With AM05, we obtain for Sc4Nb4Sn3Ge (I4mm, no. 107) (remark: doubtful: it includes the strain energy of another functional's geometry) a ΔE_mix vs. P4/nmm ScNbGe and P4/nmm ScNbSn of 13.91 meV atom⁻¹.